{"compound": "Ga2Al2PSb3", "space_group": "Fmm2", "method": "MS2", "volume [Å³ per atom]": 26.5}